Calculated properties

## cubic Ca2PdPt (Fm-3m)
PBEsol results
ρ(300 K): 9.4 μΩ·cm

## rhombohedral CdAlAsSe (R3m), -2% biaxial strain in the (0001) plane
r2SCAN results
unit-cell parameter a: 4.038 Å
c: 21.00 Å
D_calc: 4.928 g/cm^3
average nearest-neighbor distance: 2.468 Å
smallest first-neighbour distance of selenium: 2.415 Å
maximum distance from Se to its first-shell neighbors: 2.637 Å